Computed values

an Co atom inserted into amorphous MgAl₂O₄ (in charge state -1, E_F = (E_VBM + E_CBM)/2, averaged over the most favourable site per cell) was studied in DD-PBE0 on r²SCAN geometries (remark: not checked against measurements; a learned potential made the glass), where its solution energy (against a free Co atom) equals 1.65 eV.

The O_N–Hᵢ pair in β-Si₃N₄ [P6₃/m, #176] (N site, CN = 3 (Si), d_avg = 1.73 Å, M = 1 μB (q = -1), 0 μB (q = -2), metastable at q = -2) was studied in r²SCAN (remark: one charge is never the lowest (negative U); the pair isn't bound at some charges; such barriers missed their lab check, and real ones can be far lower), where its classical capture barrier from the configuration-coordinate curves (electron capture at charge -1) equals 0.38 eV.

A Zn atom (bonded to 4 O; 3.38 Å from the defect) at an O vacancy holding two H (charge 0; as two H on metals; the missing O was bonded to 1 In and 2 Zn; nearest metals Zn at 2.0 Å, In at 2.0 Å, Zn at 2.3 Å, In at 3.2 Å and Ga at 3.5 Å) in amorphous oxide with a metal composition of In:Ga:Zn = 3:1:2 was studied in r²SCAN (remark: not checked against measurements; a learned potential made the glass; with the core hole its sign may differ), where its initial-state Zn 1s binding-energy shift (relative to its element's mean in the defect-free film) equals 0.06 eV and its initial-state Zn 1s binding-energy shift (relative to the same atom without the defect) equals 0.01 eV.

Within HSE06 at r²SCAN's lattice, Cd on Ga's site next to Si on Ga's site in wurtzite GaN [P63mc] (charge 0, C1 symmetry, local vibrational mode: the 3rd highest of 10 found about its light atoms, mainly a stretch of N-Si) (remark: the defect has a further local mode, which wasn't calculated; may lie within the host's longitudinal optical band) is found to have a harmonic wavenumber of 774 cm-1.

Within r²SCAN + one-dimensional multiphonon theory with HSE06 coupling, Zn on Si's site next to Zn on Si's site in diamond cubic Si [Fd-3m] (net spin 2 μB at charge 0 and 1 μB at charge -1) (remark: the spin is unsure; a lower electronic state was found; from an extrapolated curve; other routes probably dominate; such values missed their lab check badly, and real capture can be far faster) is found to have a direct multiphonon capture cross-section at 300 K (hole capture at charge -1) of 4e-15 cm².

The N_O–Sr_Hf pair in HfZrO₄ [Pc, #7] (polar orthorhombic phase, Hf and Zr in alternate (001) planes, charge 0, spin 1/2, on the O site with 2 Hf and 1 Zr at a mean 2.11 Å, about C1 symmetry, nucleus: Hf with 7 O at 1.99 to 2.64 Å and 1 N at 2.17 Å, 2.17 Å from the atom with the most spin) was studied in PBEsol on HSE06 geometries, where its net spin on the atom (in its Voronoi cell) equals -0.001 electrons.

the isolated Ta adatom on Re(0001) at an A step (square microfacet) was studied in transition-state theory on r²SCAN+rVV10 (remark: this method missed its lab check on barriers), where its rate per path of descending the step by a hop (25 °C) equals 4.2e-07 s⁻¹, its rate per path of descending the step by a hop (100 °C) equals 0.0024 s⁻¹, its rate per path of descending the step by a hop (250 °C) equals 47 s⁻¹ and its rate per path of descending the step by a hop (400 °C) equals 11000 s⁻¹.

Sb on Al's site at the Sb core of the 90° Shockley partial in AlSb [F-43m] (Burgers vector 1/6⟨112⟩, line along ⟨110⟩, glide plane (111), core structure: glide set, with the double-period reconstruction, one defect per 17.5 Å of line) was studied in HSE06 on r²SCAN geometries (remark: the same calculation in r2SCAN missed its lab check in Si; includes the potential of a charged line, which depends on the cell), where its binding energy to the dislocation (positive if they attract, Fermi level 0.31 eV above the valence band) equals 0.17 eV and its binding energy to the dislocation (positive if they attract, Fermi level 1.01 eV above the valence band) equals 1.66 eV.

An O atom (neighbours Zn at 1.96 Å (which has 4 O), Zn at 1.99 Å (3 O), Zn at 2.06 Å (4 O), Zn at 2.10 Å (5 O); 2.49 Å from the defect) at an O vacancy (charge 0; the missing O was bonded to 1 Ga and 2 Zn; nearest metals Zn at 1.6 Å, Zn at 1.6 Å, Ga at 1.6 Å, Zn at 3.2 Å and Zn at 3.4 Å) in a-GaZnO (Ga:Zn = 1:5) (spectral broadening 1 eV, measured ZnO peak used as the energy calibration standard) was studied in LAK with a full core hole on r²SCAN geometries (remark: such values missed their lab check; a learned potential made the glass), where its onset of the O K-edge absorption (where the cross-section reaches 0.25 Mb) equals 530.94 eV, its centroid of the O K-edge absorption (over 528 to 548 eV) equals 538.58 eV, its peak energy of the O K-edge absorption (1st of 3 peaks) equals 534.1 eV, its peak energy of the O K-edge absorption (2nd of 3 peaks) equals 540.2 eV and its peak energy of the O K-edge absorption (3rd of 3 peaks) equals 542.9 eV.

Within r²SCAN+rVV10//rev-vdW-DF2, SiH₂(CH₃)₂ adsorbed on the W(110) surface (remark: the same calculation in rev-vdW-DF2 missed its lab check) is found to have an adsorption energy (negative if bound) of -2.74 eV and a formation energy (against CH4(g), SiH4(g) and H2(g)) of -2.24 eV.

The Ga_Ge–Liᵢ pair in Ge-I (at the measured lattice, charge 0, atom: Ga with 4 Ge at 2.39 to 2.48 Å and 1 Li at 2.49 Å, part of the defect) was studied in HSE06 ΔSCF on r²SCAN geometries (remark: such values missed their lab check, which had only other elements; one k-point can split like atoms by about 0.3 eV), where its core-level Ga 2p binding-energy shift (relative to Ga on Ge's site at charge -1) equals 0.42 eV.

Within RPBE, a 6-atom Re cluster on Cu(100) (unreacted with the surface) (remark: the same calculation in r2SCAN+rVV10 missed its lab check) is found to have an energy of the heaped or upright form less the flat-lying form of 0.06 eV.